We ran scalar-relativistic LDA on the isolated neutral Rh–Sb diatomic system (lowest-energy state found, zero impact parameter, as a function of c.m. collision energy) (remark: not checked against measurements) and found that its distance of closest approach (at 1 eV) is 1.813 Å, its distance of closest approach (at 3 eV) is 1.757 Å, its distance of closest approach (at 10 eV) is 1.635 Å, its distance of closest approach (at 30 eV) is 1.458 Å, its distance of closest approach (at 100 eV) is 1.210 Å and its distance of closest approach (at 300 eV) is 0.961 Å.
We ran r²SCAN-D4//ωB97X-D3(BJ) on the gas-phase dissociative ionization e⁻ + LaEtCl2 → LaEtCl + Cl⁺ + 2 e⁻ (remark: not checked against measurements) and found that its thermochemical threshold energy at 0 K is 18.35 eV.
We ran B2GP-PLYP-D3(BJ)//ωB97X-D3(BJ) on the gas-phase dissociation GeH2(SMe2) → GeH2 + Me2S (remark: not checked against measurements) and found that its bond dissociation energy at 0 K is 1.03 eV.
When an O atom (neighbours Ga at 1.84 Å (which has 5 O), Ga at 1.86 Å (4 O), Ga at 1.97 Å (6 O)) in a-Ga2O3 (defect-free, melt-quenched sample 3, broadened by 1 eV, energy scale aligned to the experimental peak of ZnO) is calculated with r²SCAN with a full core hole (remark: not checked against measurements; a learned potential made the glass), the peak cross-section of the O K-edge absorption (1st of 2 peaks) is 1.22 Mb and the peak cross-section of the O K-edge absorption (2nd of 2 peaks) is 1.01 Mb.
We ran scalar-relativistic r²SCAN on an isolated pair of neutral Ni and Ba atoms (lowest electronic state found, head-on collision, by centre-of-mass energy) (remark: not checked against measurements) and found that its distance of closest approach (at 1 eV) is 1.736 Å, its distance of closest approach (at 3 eV) is 1.661 Å, its distance of closest approach (at 10 eV) is 1.511 Å, its distance of closest approach (at 30 eV) is 1.317 Å, its distance of closest approach (at 100 eV) is 1.076 Å and its distance of closest approach (at 300 eV) is 0.863 Å.
We ran HSE06 + Boltzmann transport with a constant mean free path on Ba2MgIr4Ge4 [Cmcm] (r2SCAN structure, axes b < a < c) (remark: the same calculation in r2SCAN missed its lab check; a component's sign depends on the scattering that is assumed; so anisotropic that a polycrystal's value can lie far from the mean) and found that its ordinary weak-field Hall coefficient at 295 K (negative if electron-like) (field along a) is 5.75 ×10⁻¹⁰ m³/C, its ordinary weak-field Hall coefficient at 295 K (negative if electron-like) (field along b) is 9.46 ×10⁻¹⁰ m³/C, its ordinary weak-field Hall coefficient at 295 K (negative if electron-like) (field along c) is 11.3 ×10⁻¹⁰ m³/C and its ordinary weak-field Hall coefficient at 295 K (negative if electron-like) (averaged over directions) is 8.84 ×10⁻¹⁰ m³/C.
We ran rev-vdW-DF2 on surface decomposition of SiBrCl2* to SiCl2* + Br* on the Si termination of tetragonal-phase MoSi2(112) (remark: not checked against measurements) and found that its reaction energy (each species adsorbed separately) is -0.37 eV.
We ran hybrid DFT (HSE06) on a H_i center in AlN (q = -1) and found that its distance from H to Al (the 3 nearest Al) is 1.76 Å, its stretching force constant between H and Al (the 3 nearest Al) is 2.2 eV/Å², its distance from H to N (the 3 nearest N) is 2.27 Å, its stretching force constant between H and N (the 3 nearest N) is 3.0 eV/Å², its distance from H to N (the 4th to 6th nearest N) is 2.27 Å and its stretching force constant between H and N (the 4th to 6th nearest N) is 3.7 eV/Å².
We ran DFT (r2SCAN) on the Ga_Zn–Li_Zn pair in InGaZnO4 [P2/m] (Ga/Zn row ordering, q = 0) (remark: such values missed their lab check) and found that its initial-state O 1s binding-energy shift from the perfect crystal (one atom 4.2 Å from the defect's centre) is 0.18 eV.
We ran r²SCAN with semicore states on a Zn atom (bonded to 4 O at 1.86 to 2.11 Å) in amorphous In-Ga-Zn oxide (In:Ga:Zn = 1:1:4) (defect-free, quenched sample 4) (remark: such values missed their lab check; a learned potential made the glass) and found that its quadrupole coupling C_Q of ⁶⁷Zn is -23.9 MHz.
When a N_Ga center in GaN (ground-state configuration in each charge state) is calculated with hybrid DFT (HSE06) (remark: not checked against measurements), the lowest principal value of the elastic dipole (positive if it expands the crystal) (charge +2, Fermi level at the valence band top) is -8.1 eV, the middle principal value of the elastic dipole (positive if it expands the crystal) (charge +2, Fermi level at the valence band top) is -3.4 eV and the highest principal value of the elastic dipole (positive if it expands the crystal) (charge +2, Fermi level at the valence band top) is 13.4 eV.
We ran PBEsol ΔSCF on r²SCAN+rVV10 geometries on a C atom (in CH2O2; bonded to H and 2 O, and to C of the surface) of reacted HCOOH (turned into C2H5O2 (with CH3 from the slab, on Si)) on (101)-oriented α-cristobalite SiO2 with surface concentrations of 2.4 × 10¹⁴ OSi(CH3)3/cm² and 2.4 × 10¹⁴ OH/cm² (θ = 0.61 nm⁻²) (remark: not checked against measurements; one of several forms of this termination; other products may be lower) and found that its core-level C 1s binding-energy shift (relative to C bonded to H and 2 O in gaseous HCOOH) is -2.76 eV.